Computed values

ωB97M-V//ωB97X-D3(BJ) predicts that the gas-phase reaction MoCp2 + SiH3NHSiH3 → MoH(N(SiH3)2)Cp2 (second reactant: a molecular model of an imide bridge; surface modeled: silicon nitride) (remark: not checked against measurements) has an activation enthalpy at 298 K (from separated reactants, singlet path) of 49.8 kJ/mol.

ωB97M-V//r2SCAN+rVV10 predicts that the ligand transfer O* + SOF2 → O-SOF* + F*, which hands F to a top Zn atom (originally bonded to 3 O) on bare wurtzite ZnO(10-10) (1.34 nm² cell) (remark: not checked against measurements) has an activation barrier (from the adsorbed state) of 0.57 eV, a transition-state energy (relative to the separated reactants) of -0.34 eV and a reverse barrier of 1.99 eV.